First-principles data

r2SCAN run on CdGaNO (Pca2_1, #29) finished: formation energy = -0.9 eV per atom
the study of doping limits (r²SCAN, against HSE06's band edges) run on Ga2OTi6 (Fm-3m, #225) finished: n-type doping limit below the conduction-band bottom = -0.44 eV, p-type doping limit above the valence-band top = -0.21 eV, lower doping limit = -0.44 eV